Computed values

DFT-PBE gives neutral Vac$_{\mathrm{Al}}$ in LiAlO$_2$ in P4$_1$2$_1$2, tetragonal (simulation box of 32 atoms) a net μ$_{spin}$ per cell of 3 Bohr magnetons and a largest single-site spin moment (m$_{max}$) of 0.517 Bohr magnetons. DFT-PBEsol predicts that B19 TiPt(100) in Pmma, orthorhombic (11.6 Å slab) (remark: doubtful: it includes the strain energy of another functional's geometry) has a surface energy of 2.13 J/m2. PET-OMAD-S (machine-learned potential) gives ordered Cd$_{0.25}$Zn$_{0.75}$S$_{0.5}$Te$_{0.5}$ in Cmm2, orthorhombic a Voigt–Reuss–Hill shear modulus of 22.79 GPa and a polycrystalline Young's modulus (Hill) of 60.28 GPa. DFT (LDA) predicts that a sheet of ordered InTe$_{0.5}$Se$_{0.5}$ in C2/m, monoclinic (1L) (remark: doubtful: it includes the strain energy of another functional's geometry) has a formation enthalpy of -0.26 eV per atom.